First-principles data

Sb2Ga2SSe5 in Cm, #8, uniaxially strained by -1.5% along [001]; HSE06+D3; computed Eg 0.65 eV
Ge2H2Cl4 in P21/c, #14; HSE06+D3(BJ); computed Eg 5.39 eV
FeGa4Al in I4/mcm, #140, uniaxially strained by +3% along [110]; DFT-PBEsol; computed Eg 0.00 eV
HfZrS3Se in Pm; HSE06+D3(BJ); computed Eg 1.21 eV